r2SCAN meta-GGA gives MgSc3Hf2N6 in C2/m an elastic modulus c11 of 455 GPa, an elastic modulus c12 of 111 GPa, an elastic modulus c13 of 116 GPa, an elastic modulus c22 of 468 GPa, an elastic modulus c23 of 97.3 GPa and an elastic modulus c33 of 445 GPa.
r2SCAN+U shifted to the HSE06 gap predicts that BaZnWF7 in P21/c has a photon energy hν at the 1 per micron onset of direct absorption of 5.02 eV, a theoretical absorption onset relative to the band gap of 1.78 eV, a photon energy hν at the 10 per micron onset of direct absorption of 7.55 eV, an optical absorption coefficient for vertical transitions at a wavelength of 589 nm of 0.00 per μm and an ideal solar cell efficiency for a 0.5 μm thick absorber with direct absorption only of 0.1 %.